Simulation summary

compound, space group, case, method, remark, result
ZrTi3Fe4, "P4/mmm, #123", "neutral hydrogen interstitial, 32-atom supercell", PBEsol, -, DOS within ~0.4 eV of EF 0.608 states/eV per atom; spin polarization P close to the Fermi level 4.55 %; total spin moment per cell 0.624 Bohr magnetons; maximum local spin moment 0.244 Bohr magnetons
SnGe6, "R-3m, #166", "neutral vacant germanium site (site 5 of 6), 42-atom supercell", PBEsol, -, DOS within ~0.4 eV of EF 0.205 states/eV per atom
LaNiAuSn2, "Cmme, #67", "arsenic dopant on a tin site (5-fold site), 1-in-12 replacement", PBEsol, -, DOS within ~0.4 eV of EF 0.418 states/eV per atom
Ti3ZnN, "Pm-3m, #221", -, HSE06, -, DOS within ~0.4 eV of EF 0.480 states/eV per atom
Rh2PdZn3, "P4/mmm, #123", -, WC, -, DOS within ~0.4 eV of EF 0.545 states/eV per atom
Sc2Co3Al, "R-3m, #166", "neutral vacant aluminum site, 24-atom supercell", HSE06, "doubtful: the cells may be in different spin or electronic states, so their differences needn't come from the stated change", DOS within ~0.4 eV of EF 0.399 states/eV per atom
La3Fe2Cu2Si4, Immm, "neutral Fe vacancy, 33-atom cell", PBEsol, -, DOS within ~0.4 eV of EF 0.722 states/eV per atom
Ca2Zn2In, "P4/mbm, #127", "silver dopant on an indium site, 1-in-6 replacement", HSE06, -, DOS within ~0.4 eV of EF 0.475 states/eV per atom
SrMgZnGa2, I-4m2, "Al substituting for Ga, 10% Al", TASK, -, DOS within ~0.4 eV of EF 0.364 states/eV per atom
Ta2MoZn, P4/mmm, -, HSEsol, -, DOS within ~0.4 eV of EF 0.327 states/eV per atom
PtZn7, Fm-3m, "neutral Zn-on-Pt antisite, 32-atom cell", PBEsol, -, DOS within ~0.4 eV of EF 0.301 states/eV per atom
GdZn2Al2, "Fmmm, #69", -, PBEsol, -, DOS within ~0.4 eV of EF 0.458 states/eV per atom; spin polarization P close to the Fermi level -44.00 %; maximum local spin moment 7.037 Bohr magnetons